r2SCAN+rVV10 run on orthorhombic chromium selenide bromide (CrSeBr) (space group Pmmn, orthorhombic) finished: magnetization M = 1.00 μB per atom
r2SCAN run on orthorhombic Al9 Co3 U2 (space group Cmcm, orthorhombic) finished: magnetization M = 0.00 μB per atom
r2SCAN run on tetragonal Ca1 Sc1 (space group P4/nmm, tetragonal) finished: magnetization M = 0.23 μB per atom
r2SCAN+U run on cubic Ag1 Cu1 F6 Rb2 (space group Fm-3m, cubic) finished: magnetization M = 0.00 μB per atom
r2SCAN+U+rVV10 run on RbMgMnBr5 (space group C2/c) finished: magnetization M = 0.00 μB per atom
r2SCAN+rVV10 run on rhombohedral Cl6 K1 Ru1 (space group R-3, rhombohedral) finished: magnetization M = 0.00 μB per atom
r2SCAN+U run on triclinic Fe1 O9 P3 Tl1 (space group P1, triclinic) finished: magnetization M = 0.00 μB per atom
r2SCAN run on rhombohedral P2 Pu1 Th1 (space group R-3m, rhombohedral) finished: magnetization M = 0.00 μB per atom
r2SCAN run on monoclinic As4 Co1 Cr3 (space group P2/m, monoclinic) finished: magnetization M = 0.47 μB per atom
r2SCAN run on monoclinic Al5 Co2 Zr4 (space group P2/m, monoclinic) finished: magnetization M = 0.00 μB per atom
r2SCAN run on cubic Co1 Ge1 Ir1 Zn1 (space group F-43m, cubic) finished: magnetization M = 0.00 μB per atom
r2SCAN run on tetragonal F8 La1 Na2 Sr1 (space group I-4m2, tetragonal) finished: magnetization M = 0.08 μB per atom
r2SCAN run on cubic Ga1 Mn4 Ta1 (space group F-43m, cubic) finished: magnetization M = 0.00 μB per atom
r2SCAN run on inverse Heusler Fe2RuGe finished: magnetization M = 1.35 μB per atom
r2SCAN run on monoclinic Fe1 Ge2 Sr1 (space group P21/m, monoclinic) finished: magnetization M = 0.00 μB per atom
r2SCAN run on Rb3Ca(PO4)2 (space group C2/m) finished: magnetization M = 0.07 μB per atom
r2SCAN run on rhombohedral Ag1 Pd4 (space group R-3m, rhombohedral) finished: magnetization M = 0.25 μB per atom
r2SCAN run on monoclinic Na2 Np1 S4 Tl1 (space group P2/m, monoclinic) finished: magnetization M = 0.00 μB per atom
r2SCAN run on tetragonal H1 Si3 Sr5 (space group I4/mcm, tetragonal) finished: magnetization M = 0.11 μB per atom
r2SCAN run on tetragonal Au2 Mn1 Rh1 (space group I-4m2, tetragonal) finished: magnetization M = 0.00 μB per atom
r2SCAN run on hexagonal Eu1 Ga2 (space group P6/mmm, hexagonal) finished: magnetization M = 0.00 μB per atom
r2SCAN run on tetragonal As4 Ca2 Pt1 Rh3 (space group P-4m2, tetragonal) finished: magnetization M = 0.06 μB per atom
r2SCAN+U run on monoclinic Co3 Cu1 Li1 O8 (space group C2/m, monoclinic) finished: magnetization M = 0.08 μB per atom
r2SCAN+U run on trigonal Ca1 F6 V1 Zn1 (space group P-31c, trigonal) finished: magnetization M = 0.33 μB per atom